Simulation summary

| crystal | symmetry | case | functional | result |
|---|---|---|---|---|
| Y2Sc | Cmcm | on the lattice of La2Sc | SG4 | density of states within about 0.4 eV of the Fermi energy 1.816 states/eV per atom |
| tetragonal NbAg4 | I4/m | - | PBEsol | density of states within about 0.4 eV of the Fermi energy 0.812 states/eV per atom; VRH shear modulus G 37.69 GPa; Young's modulus (Voigt–Reuss–Hill average) 103.9 GPa; elastic tensor component C11 179.7 GPa; elastic tensor component C12 119.0 GPa; elastic tensor component C13 127.6 GPa |
| Mn2CoRu3Sn2 | Fmmm | - | PBEsol | density of states within about 0.4 eV of the Fermi energy 0.625 states/eV per atom; electron spin polarization in an energy window around EF 50.94 %; VRH shear modulus G 97.88 GPa; Young's modulus (Voigt–Reuss–Hill average) 254.1 GPa; highest phonon frequency at q = 0 for the cell used in the calculation 296.8 1/cm; highest spin moment of any atom 3.254 μ_B |
| monoclinic PdPtZn10 | C2/m | - | HSE06 | density of states within about 0.4 eV of the Fermi energy 0.210 states/eV per atom |